{"formula": "Na3UNp2N6", "sg": "C2/m", "xc": "r2SCAN shifted to the HSE06 gap", "refractive index nb at 589 nm": 2.09, "principal refractive index at 589 nm (axis inclined 35° to c)": 2.25, "index of refraction at 589 nm along a principal axis tilted 14° from a": 2.43}
{"formula": "Ba2IrInN (barium iridium indium nitride)", "sg": "P4/mmm, no. 123", "xc": "r2SCAN+rVV10", "5p orbital population per In atom (occupied states)": 2.4, "EF-referenced center of mass of the occupied In 5p partial DOS [eV]": -1.08, "2p orbital population per N atom (occupied states)": 4.2, "EF-referenced center of mass of the occupied N 2p partial DOS [eV]": -4.76}
{"formula": "NaPd6InO8 (sodium palladium indium oxide)", "sg": "Pm-3, no. 200", "xc": "DFT-r2SCAN", "4d orbital population per Pd atom (occupied states)": 8.6, "EF-referenced center of mass of the occupied Pd 4d partial DOS [eV]": -3.09, "5s orbital population per In atom (occupied states)": 0.7, "EF-referenced center of mass of the occupied In 5s partial DOS [eV]": -5.82, "5p orbital population per In atom (occupied states)": 0.7, "EF-referenced center of mass of the occupied In 5p partial DOS [eV]": -5.32}
{"formula": "CaCuSn2", "sg": "P21/m", "xc": "DFT-r2SCAN", "electronic density of states at the Fermi level N(EF) [per eV per atom]": 0.27}
{"formula": "Ca3La2N4", "sg": "C2/m", "xc": "DFT-r2SCAN", "elastic stiffness C11 [GPa]": 116, "elastic stiffness C12 [GPa]": 16.1, "elastic stiffness C13 [GPa]": 47.0, "elastic stiffness C22 [GPa]": 151, "elastic stiffness C23 [GPa]": 30.6, "elastic stiffness C33 [GPa]": 97.2}
{"formula": "CrMnP2 (chromium manganese phosphide)", "sg": "Pmc21, no. 26", "xc": "DFT-r2SCAN", "formation enthalpy [eV atom⁻¹]": -0.5}
{"formula": "intermetallic La8AgAu2", "sg": "C2/m, no. 12", "xc": "DFT-r2SCAN", "cell volume per atom [Å³ per atom]": 32}
{"formula": "Rb3CuF5", "sg": "P4/mbm", "xc": "DFT-r2SCAN", "Cu atomic magnetic moment μ(Cu) [μB]": 0.73}